Task: estimate the r2SCAN meta-GGA result for Ba2Pt3Si5 in Ibam, #72.
Answer: plasma frequency 3.04 eV, rms Fermi velocity 4.69 ×10⁵ m/s, resistivity times mean free path 27.3 ×10⁻¹⁶ Ω m², lowest plasma frequency 2.56 eV, highest plasma frequency 3.29 eV and resistivity times mean free path along best axis 23.1 ×10⁻¹⁶ Ω m²